α-In₂Se₃-type Ga₂Se₃ monolayer, at +1% biaxial strain, uniform polarization reversal at fixed lattice, starting with the fourfold metal below and sixfold above, s is the path length over all atoms
functional: r2SCAN+rVV10
remark: not checked against measurements
height of the middle anion above the metals' mean at s = 0.29 Å: 0.36 Å
height of the middle anion above the metals' mean at s = 0.5 Å: 0.34 Å
height of the middle anion above the metals' mean at s = 0.74 Å: 0.31 Å
height of the middle anion above the metals' mean at s = 0.98 Å: 0.27 Å
height of the middle anion above the metals' mean at s = 1.23 Å: 0.22 Å
height of the middle anion above the metals' mean at s = 1.59 Å: 0.14 Å